First-principles data

HfO2 (space group Pca21), C on O's site next to F on O's site, charge 0, spin 1/2, on the O site with 3 Hf at a mean 2.10 Å and the O site with 4 Hf at a mean 2.18 Å, about C1 symmetry, nucleus: O with 4 Hf at 2.14 to 2.25 Å, 2.53 Å from the atom with the most spin
functional: r2SCAN on HSE06 geometries
remark: this charge is never the stable one; the electron may be partly the host's own; the sign means little, as η is near 1
nuclear quadrupole coupling constant of ¹⁷O: 1.06 MHz